[HSE06 (partly with r²SCAN force constants) + T-matrix and Boltzmann transport] 4H-silicon carbide, point defect Er_Si, 4H phase, silicon k position, q = -1, 1×10²⁶ defects/m³, no scattering by free electrons or holes (remark: the same calculation in r2SCAN missed its lab check on dopants that give free carriers; from a small supercell, whose images affect the defect strongly): mode-averaged phonon scattering rate at 2 THz due solely to defect-induced mass disorder = 2.6 ns⁻¹, mode-averaged phonon scattering rate at 3 THz due solely to defect-induced mass disorder = 27 ns⁻¹, mode-averaged phonon scattering rate at 4 THz due solely to defect-induced mass disorder = 360 ns⁻¹, mode-averaged phonon scattering rate at 6 THz due solely to defect-induced mass disorder = 160 ns⁻¹, mode-averaged phonon scattering rate at 8 THz due solely to defect-induced mass disorder = 64 ns⁻¹, mode-averaged phonon scattering rate at 12 THz due solely to defect-induced mass disorder = 67 ns⁻¹
[TASK on r²SCAN geometries] Ge (Fd-3m) with P on 0.781% of the Ge sites (3.4×10²⁰ cm⁻³), periodic array of neutral dopants, at the undoped r2SCAN lattice, no spin-orbit coupling, conduction band edge taken at L (remark: not checked against measurements; the Fermi level is uncertain; the sampled k-points may miss some valleys): E_F − E_C = 0.279 eV
[rev-vdW-DF2//r²SCAN+rVV10] bare Al(111) following oxygen adsorption, 21.8 × 10¹⁴ cm⁻² O added, removal of one surface atom as AlO(g), surface area of 0.83 nm² per cell (remark: not checked against measurements; a rebuilt layer, which a real surface needn't reach; an upper bound): lowest-energy removal cost among the sites examined, any ligands taken off the surface = 7.59 eV
[DFT-PBEsol] molybdenum (Mo), point defect Mn_Mo (remark: a doubtful electronic state; it may have changed its form; this method missed its lab check): E_f(ε) − E_f(0) for biaxial strain ε = -2% in the (110) plane = -154 meV
[r²SCAN-D4//ωB97X-D3(BJ)] gas-phase dissociative electron attachment e⁻ + GeH3Me → GeH3⁻ + CH3 (remark: not checked against measurements): reaction threshold energy from thermochemistry at 0 K = 1.48 eV
[r²SCAN+rVV10//rev-vdW-DF2] Ru(acac) adsorbed on Ru(0001), acac: acetylacetonate (remark: the same calculation in rev-vdW-DF2 missed its lab check): reaction energy to form it from solid ruthenium and gaseous CH₄, H₂O and H₂ = 5.57 eV
[ωB97M-V/SMD//B3LYP-D4] fifth transition state in the aqueous cleavage of the Si-N bond of Si(NH2)2(OH)-N(SiH3)2 (a cluster model of silicon nitride) by HF with H3O⁺, 3 further explicit waters, etchant at 1 mol/L, its parts already together, associative path; at this point: 2 H transfers: Si-N Wiberg bond order (bond to the leaving group) = 0.54, net atomic charge of the silicon centre from intrinsic atomic orbitals = 1.78 e, intrinsic atomic orbital (IAO) charge of the departing nitrogen = -1.26 e
[ωB97M-V//ωB97X-D3(BJ)] loss of I⁻ from gaseous GaFI₂⁻ to give GaFI (remark: not checked against measurements): fragmentation energy at 0 K = 1.86 eV
[LC-ωPBE-D3(BJ)/SMD//B3LYP-D4 with no outer waters] [YF(H₂O)₇]²⁺ + F⁻ = [YF₂(H₂O)₆]⁺ + H₂O in aqueous solution (remark: the same calculation in ωB97M-V/SMD missed its lab check; the method's mean absolute error on like measurements is 8.8 log units): log10 of the association constant at 25 °C = 14.7
[r²SCAN on r²SCAN+rVV10 geometries] amorphous hydrogenated silicon carbonitride (a-SiCN:H) containing 39 at.% hydrogen (Si₃₆N₂₂C₂₈H₅₄ model), reaction Si-C + NH3 → Si-NH2 + H-C of one molecule with one Si-C bond, at a single typical bond 1.85 Å long, where the attacked Si has 1 Si–H, 1 Si–N and 2 Si–C bonds and the leaving C has 1 C–H and 3 C–Si bonds, the reacting one at 106°, 110° and 116° to the others (remark: barely checked against measurements; the glass is a bond-switching model; other bonds change too; probably about 0.2 eV too low, to judge by coupled cluster on molecules): TS energy (relative to the isolated molecule and bare glass) = 3.13 eV, E_act with respect to the molecule's most favorable state next to the bond = 3.27 eV
[PBEsol (partly with r²SCAN force constants) + T-matrix and Boltzmann transport] aluminum nitride (AlN), point defect Cr_Al, defect conc. 1E20/cm3, q = +1, 2 unpaired e⁻, excl. free-carrier scattering (remark: the same calculation in r2SCAN missed its lab check on dopants that give free carriers; leaves out scattering by the defect's spin or reorientation): mode-averaged phonon scattering rate at 2 THz due solely to defect-induced mass disorder = 0.13 ns⁻¹, mode-averaged phonon scattering rate at 3 THz due solely to defect-induced mass disorder = 0.77 ns⁻¹, mode-averaged phonon scattering rate at 4 THz due solely to defect-induced mass disorder = 3.3 ns⁻¹, mode-averaged phonon scattering rate at 6 THz due solely to defect-induced mass disorder = 48 ns⁻¹, mode-averaged phonon scattering rate at 8 THz due solely to defect-induced mass disorder = 42 ns⁻¹, mode-averaged phonon scattering rate at 12 THz due solely to defect-induced mass disorder = 33 ns⁻¹
[rev-vdW-DF2//r²SCAN+rVV10] (0001)-oriented β-Si₃N₄ covered by NH₂ and NH species at respective areal densities of 6.0 and 6.0 per nm², etch step (*N)2(*NH)Si(OH) + HF(g) + H2O(g) → (*N)2SiF(OH)···*NH2 + H2O(g) (HF adding across the Si-N back bond (to *NH), with H2O as the proton's relay), simulation cell of 1.50 nm² (remark: r2SCAN+rVV10 missed its lab check on barriers; a better way to the gas may need less): overall energy barrier (largest increase from any state to a subsequent one, including desorption) = 1.88 eV
[B2GP-PLYP-D3(BJ)//ωB97X-D3(BJ)] gas-phase electron-impact dissociative ionization La(SiH₃)₃ + e⁻ → La(SiH₃)₂⁺ (rearranged) + SiH₃ + 2e⁻ (remark: not checked against measurements): reaction threshold energy from thermochemistry at 0 K = 7.58 eV
[PBE0-D3(BJ)] gaseous TiF2: E_BS − E_T (broken-symmetry singlet vs triplet) = 40.2 kJ/mol
[HSE06 on r²SCAN+rVV10 geometries] tetragonal (P42/nmc) Hf0.5Zr0.5O2 with La on 6.25% of the cation sites, Ti on 3.12% of the cation sites and compensating vacancies on 1.56% of the O sites, stress-free, one quasi-random Zr15Hf14La2TiO63 cell (remark: not checked against measurements): HOMO energy relative to the polar Pca2_1 phase, anion-aligned = -0.09 eV, lowest unoccupied level relative to that of the polar Pca21 phase, aligned at the anions = 0.44 eV
[optB88-vdW//rev-vdW-DF2] reaction Ni(tmeda)Cl2* + SiH3* → Ni(tmeda)Cl* + SiH3Cl* on Si-terminated NiSi2(111), tmeda: tetramethylethylenediamine (remark: this method puts whole depositions too far uphill): energy change of the surface reaction, each species adsorbed on its own = -0.79 eV